First-principles data

According to PBEsol+D3(BJ), LiBeAs (112̄0) (No. 186) (3.8 Å thin film) (remark: doubtful: it includes the strain energy of another functional's geometry) has a γ_surf of 1.3 J/m^2.

According to DFT (PBEsol), the (10-10) surface of Nb2Co3Sn (P63/mmc) (4.3 Å film) has a γ_surf of 2.9 J/m^2.

According to DFT (PBEsol), Sr₄Cu₂Al₃ (110) (No. 12) (7.8 Å thin film) has a γ_surf of 0.7 J/m^2.

According to r2SCAN meta-GGA, the (11-20) surface of Cu2AsCl (P3m1) (10.0 Å film) has a γ_surf of 0.0 J/m^2.

At the r2SCAN meta-GGA level, the (001) surface of La2PtPd2 (Immm) (4.0 Å film) shows a γ_surf of 1.6 J/m^2.

According to MACE-MPA-0 (machine-learned potential), Ti₄Mo (010) (No. 11) (4.4 Å thin film) has a γ_surf of 1.6 J/m^2.

At the r2SCAN meta-GGA level, the (110) surface of Ir2Co3 (I4/mmm) (7.5 Å film) (remark: doubtful) shows a γ_surf of 2.7 J/m^2.

At the optB86b-vdW level, AgAl₃ (110) (No. 129) (6.1 Å thin film) (remark: doubtful: it includes the strain energy of another functional's geometry) shows a γ_surf of 1.1 J/m^2.